Computed values

DFT (LDA) run on La₂AsSe (space group I4₁/amd), neutral lanthanum-site vacancy, cell size N_atoms = 32 finished: density of states within about 0.4 eV of the Fermi level = 0.293 states/eV per atom
MGGAC run on TaFeAs (space group P-62m) finished: density of states within about 0.4 eV of the Fermi level = 0.611 states/eV per atom, spin polarisation near the Fermi level = -10.16 %, largest spin moment on one atom = 1.920 μB
DFT-r2SCAN run on Y₈CTe₄Se₃ (space group R-3m), neutral carbon-on-selenium antisite defect, cell size N_atoms = 32 finished: density of states within about 0.4 eV of the Fermi level = 0.335 states/eV per atom
r2SCAN+SOC run on La₄Pt (space group I4/m) finished: density of states within about 0.4 eV of the Fermi level = 1.237 states/eV per atom
v2-sregTM run on MgCoZn₁₁ (space group P-1), neutral zinc-site vacancy (next to 1 Co, 2 Mg and 9 Zn), cell size N_atoms = 26 finished: density of states within about 0.4 eV of the Fermi level = 0.345 states/eV per atom
DFT-r2SCAN run on CaMg₆Y (space group P-6m2), neutral magnesium-site vacancy (site 2 of 2), cell size N_atoms = 48 finished: density of states within about 0.4 eV of the Fermi level = 0.650 states/eV per atom
DFT-HSE06 run on YZr₃N₄ (space group Pm-3m), neutral interstitial carbon, cell size N_atoms = 32 finished: density of states within about 0.4 eV of the Fermi level = 0.209 states/eV per atom
DFT-PBEsol run on Au₇Cu₂ (space group P-31m), platinum substitutional on gold (next to 6 Au and 6 Cu), 1-in-21 replacement (remark: doubtful) finished: density of states within about 0.4 eV of the Fermi level = 0.258 states/eV per atom